* metathesis reaction RuH2(O)F2 + AlH3 → RuH3(O)F + AlH2F in the gas phase: ωB97X-D3(BJ) length of the newly formed Al–F bond in the second product 1.66 Å, Mayer bond order between the newly bonded Al and F atoms in the second product 1.08, Al Hirshfeld charge (product 2) 0.61 e
* the reactant complex of the gas-phase ligand exchange SiH2F2 + AlH3 → SiH3F + AlH2F, singlet: ωB97X-D3(BJ) Al-F bond distance (bond that forms during the reaction) 2.00 Å, aluminum-fluorine bond order from Mayer analysis for the bond that the reaction forms 0.34